- MnInCr2O6 [P1]: r2SCAN+U energy separation to the next valence band of the same spin 0.44 eV
- ErCu(TeO3)2Br [P21/c]: r2SCAN energy separation to the next valence band of the same spin 0.00 eV
- monoclinic C₆H₈MnO₄ [C2/c]: r2SCAN+rVV10 energy separation to the next valence band of the same spin 0.06 eV
- rhombohedral Ra₂ScWO₆ [R3̄m]: r2SCAN+U energy separation to the next valence band of the same spin 2.31 eV
- monoclinic KLiMnO₂ [C2/m]: r2SCAN+U energy separation to the next valence band of the same spin 0.00 eV
- trigonal SrCoOsO₆ [P312]: r2SCAN+U energy separation to the next valence band of the same spin 0.70 eV
- monoclinic KCeP₄O₁₂ [P2₁/c]: r2SCAN+U energy separation to the next valence band of the same spin 0.00 eV, E_VBM − E_VBM(opposite spin) 2.80 eV
- triclinic CaCrO₃ [P1̄]: r2SCAN+U energy separation to the next valence band of the same spin 0.01 eV
- trigonal RbNaMoF₆ [P3̄1c]: r2SCAN+U energy separation to the next valence band of the same spin 0.00 eV
- rhombohedral PaCmO₄ [R3̄m]: r2SCAN energy separation to the next valence band of the same spin 0.07 eV
- triclinic Na₂Cu₂NpTe₄ [P1̄]: r2SCAN+rVV10 energy separation to the next valence band of the same spin 0.13 eV
- GdYBr3 [C2/m]: r2SCAN+rVV10 energy separation to the next valence band of the same spin 0.00 eV
- Fr2CrS2 [Ibam]: r2SCAN+rVV10 energy separation to the next valence band of the same spin 0.13 eV
- rhombohedral AuF₃ [R3̄c]: r2SCAN energy separation to the next valence band of the same spin 0.00 eV
- Na3Eu(PO4)2 [C2/m]: r2SCAN energy separation to the next valence band of the same spin 0.01 eV
- hexagonal CsCmTe₂ [P6₃/mmc]: r2SCAN+rVV10 energy separation to the next valence band of the same spin 0.00 eV